HfZn2SiO6 [R3] by DFT-PBEsol → bulk modulus 221 GPa